Simulation summary

Formula & Symmetry & System & Theory & Remark & Result \\
\hline
MnCo2Ga4 intermetallic & P4/mmm, No. 123 & neutral point defect V_{Mn}, cell size N_atoms = 28 & r2SCAN+rVV10 & doubtful & average DOS within approximately ±0.4 eV of the Fermi level 0.488 states/eV per atom; maximum atom-resolved spin moment 3.326 μB \\
WC-type molybdenum monocarbide & - & point defect Sb_{Mo}, 1 of 18 replaced & vdW-DF3-opt2 & - & average DOS within approximately ±0.4 eV of the Fermi level 0.285 states/eV per atom \\
potassium trifluorostannate(II) (KSnF3) & R-3, No. 148 & (10-11) slab, 10.7 Å thin film & HSE06 hybrid DFT & - & ionisation energy 5.84 eV \\
PtS2 & Pbca & sheet, 2 layers & DFT-LDA & - & ionisation energy 5.68 eV \\
RhCoNi4Al6 intermetallic & Pmm2, No. 25 & neutral point defect V_{Ni} (site 2 of 4), cell size N_atoms = 24 & r2SCAN meta-GGA & - & average DOS within approximately ±0.4 eV of the Fermi level 0.349 states/eV per atom; spin polarization near E_F -0.05 %; total spin moment m_s of the cell 2.879 μB; maximum atom-resolved spin moment 1.096 μB \\
AlSiP3(0 0 1) & Pnma, No. 62 & 12.1 Å thin film & r2SCAN meta-GGA & - & ionisation energy 5.33 eV \\
Ca2Pt4ZnSn3 intermetallic & P-4m2, No. 115 & neutral point defect V_{Pt} (site 2 of 3), cell size N_atoms = 30 & SG4 & - & average DOS within approximately ±0.4 eV of the Fermi level 0.476 states/eV per atom \\
Li2CaBr4 (lithium calcium bromide) & C2/m, No. 12 & (1 1 0) slab, 8.1 Å thin film & DFT (PBEsol) & - & E_surf 0.23 J/m2 \\
zinc indium sulfide (ZnIn2S4) & - & neutral point defect V_{Zn} in a sheet, cell size N_atoms = 28 & r2SCAN meta-GGA & doubtful: the moment doesn't fit the electron count, so bands are partly filled on this k-mesh & total spin moment m_s of the cell 1.897 μB; maximum atom-resolved spin moment 0.387 μB \\
WMo2Ge6 (tungsten molybdenum germanide) & Immm, No. 71 & (0 1 0) slab, 8.2 Å thin film & HSE06 hybrid DFT & - & calculated band-gap energy 0.00 eV \\
antiperovskite SnBa3O & Pm-3m, No. 221 & point defect As_{O}, 1 of 8 replaced & DFT (PBEsol) & doubtful & substitution energy E_sub 5.25 eV \\
PtAu3In2 intermetallic & C2/m, No. 12 & neutral point defect V_{In} (6-fold site), cell size N_atoms = 36 & DFT (PBEsol) & - & average outward displacement of the defect's nearest neighbors -0.184 Å; largest displacement magnitude among host-lattice atoms 1.127 Å \\
Cu2Ag2TiTe4 & C2 & - & PET-OMat-S (machine-learned potential) & - & bulk modulus B 42 GPa \\
Cs2MgCrH6 (cesium magnesium chromium hydride) & P-3m1, No. 164 & - & DFT-LDA & - & maximum atom-resolved spin moment 1.785 μB \\
ordered Zr0.2Ti0.8Fe(1 1 0) & P4/mmm, No. 123 & 8.4 Å thin film & HSEsol & doubtful: it includes the strain energy of another functional's geometry & E_surf 3.25 J/m2 \\
TiCu2Al3 intermetallic & Pm, No. 6 & neutral point defect Ti_{Al} (site 1 of 3), cell size N_atoms = 24 & HSE06 hybrid DFT & - & average DOS within approximately ±0.4 eV of the Fermi level 0.332 states/eV per atom \\